We ran PET-OMAD-S (machine-learned potential) on Sn2GeSi3N8 in Pm and found that its incompressibility is 164 GPa.
We ran vdW-DF-C09 on cubic tungsten trioxide (-3% [110] uniaxial strain, lateral dimensions fixed) and found that its lowest q = 0 optical phonon frequency ν_opt (minus sign if imaginary) is -287.2 cm⁻¹.